Computed values

With r2SCAN shifted to the HSE06 gap, we obtain for Np2AgLi3S6 in C2/m, No. 12 a calculated offset of the absorption onset above the band gap of 0.10 eV, a threshold energy for direct absorption of 10 per micrometer of 1.73 eV, a direct optical absorption coefficient α at λ = 589 nm of 13 per μm and an ideal solar cell efficiency for a 0.5 μm thick absorber with direct absorption only of 30.1 %.
With r2SCAN+rVV10, we obtain for Ba3Sr2Bi3 in P63/mcm an electron count per formula unit in the interstitial region of 0.29.
With r2SCAN+rVV10, we obtain for HgOsCl6 in C2/c a largest sphere-integrated spin magnetic moment of 1.12 Bohr magnetons and an energy difference E_non-AM − EAM between the most stable non-altermagnetic and altermagnetic orders of -5.2 meV per magnetic atom.
With DFT (r2SCAN), we obtain for Ag3Cu in C2/m, No. 12 a copper 3d density of states at the Fermi energy per eV per copper atom of 0.088 and a silver 4d density of states at the Fermi energy per eV per silver atom of 0.040.
With r2SCAN+rVV10, we obtain for ScYC in C2/m, No. 12 a shear modulus of 39.5 GPa, an elastic modulus of 101 GPa, a lateral contraction ratio ν of 0.27, a ρ_calc of 3.99 g/cm³, a B of 71.0 GPa and a universal anisotropy factor AU of 2.3.
Calculations on ZnCa3Ge5O14 in P321, No. 150 with DFT (r2SCAN) yield an E(VB) − E(VB−1) of 0.00 eV.
Calculations on Al9Cu2Ca3 in Immm, No. 71 with DFT (r2SCAN) yield a cell volume per atom of 19.1 Å³/atom.
With r2SCAN+U, we obtain for CeLiCsCl5 in C2/c, No. 15 an n-type DOS effective mass of 26 m0, an effective density of states in the conduction band at 300 K of 3.4e+21 cm^-3, a separation between the lowest conduction band and the next one of the same spin of 0.02 eV, a density of states effective mass of holes of 27 m0, a hole effective density of states (Nv) at 300 K of 3.5e+21 cm^-3 and a splitting between the top valence band and the next same-spin band of 2.01 eV.
Calculations on Sn2ULi3Te6 in C2/m, No. 12 with r2SCAN+rVV10 yield a number of electrons in occupied 5s states per Te atom of 1.7, a DOS-weighted average of E − E_VBM over occupied Te 5s states of -10.97 eV, a number of electrons in occupied 5p states per Te atom of 4.5 and a DOS-weighted average of E − E_VBM over occupied Te 5p states of -2.42 eV.
With DFT (r2SCAN), we obtain for Nb6RuAl in Pm-3 an average QTAIM charge of Nb of 0.33 e, an average QTAIM charge of Ru of -1.73 e and an average QTAIM charge of Al of -0.25 e.
With r2SCAN+rVV10, we obtain for CsNaAg2I4 in I222 a Bader volume averaged over Cs sites of 38.0 Å3, a Bader volume averaged over Na sites of 11.0 Å3, a Bader volume averaged over Ag sites of 26.0 Å3 and a Bader volume averaged over I sites of 51.6 Å3.
Calculations on RuNiLaSi2 in I-4m2, No. 119 with DFT (r2SCAN) yield a bare intraband plasma frequency ħω_p of 4.07 eV, an unscreened plasma energy (minimum over polarisation directions) of 3.42 eV, a position of the lowest plasmon resonance of 15.44 eV, a solar-weighted absorptance of an optically thick sample of 47 %, a visible light transmission (VLT) through a 10 nm film of 28 % and a hyperbolic window width of 0.00 eV.
With DFT (r2SCAN), we obtain for Cr2PdNa3Se6 in C2/m, No. 12 a number of electrons in occupied 4d states per Pd atom of 8.8, a DOS-weighted average of E − E_VBM over occupied Pd 4d states of -3.57 eV, a number of electrons in occupied 3d states per Cr atom of 4.7, a DOS-weighted average of E − E_VBM over occupied Cr 3d states of -2.58 eV, a number of electrons in occupied 4p states per Se atom of 4.8 and a DOS-weighted average of E − E_VBM over occupied Se 4p states of -3.14 eV.
Calculations on RbH2PO3Se in Cm, No. 8 with DFT (r2SCAN) yield a number of electrons in occupied 4p states per Rb atom of 6.0, a DOS-weighted average of E − E_VBM over occupied Rb 4p states of -9.51 eV, a number of electrons in occupied 1s states per H atom of 0.4, a DOS-weighted average of E − E_VBM over occupied H 1s states of -8.91 eV, a number of electrons in occupied 3p states per P atom of 1.4 and a DOS-weighted average of E − E_VBM over occupied P 3p states of -6.06 eV.
Calculations on V3BiSr2O11 in P-1, No. 2 with DFT (r2SCAN) yield an incompressibility of 70 GPa.
With DFT (r2SCAN), we obtain for LuPt2Si2 in I4/mmm an average QTAIM charge of Lu of 1.79 e, an average QTAIM charge of Pt of -1.42 e and an average QTAIM charge of Si of 0.52 e.